r²SCAN predicts that epsilon-dititanium nitride has a root mean square Fermi speed of 0.40 ×10⁶ m/s, a coupling weighted logarithmic mean phonon energy of 34 meV, a coupling weighted root mean square phonon energy of 41 meV, a lambda times mean square phonon energy of 610 meV², a phonon energy below which half of lambda lies of 32 meV and a highest phonon energy of 80 meV.
r²SCAN gives CsCl-type LuHg in Pm-3m a root mean square Fermi speed of 0.73 ×10⁶ m/s, a coupling weighted logarithmic mean phonon energy of 7.5 meV, a coupling weighted root mean square phonon energy of 8.8 meV, a lambda times mean square phonon energy of 33 meV², a phonon energy below which half of lambda lies of 6.9 meV and a highest phonon energy of 15 meV.